DFT results

r²SCAN run on Co₂VMg (P4/mmm, No. 123), (110) slab, 6.1 Å film (remark: doubtful) finished: surface formation energy = 2.14 J m⁻²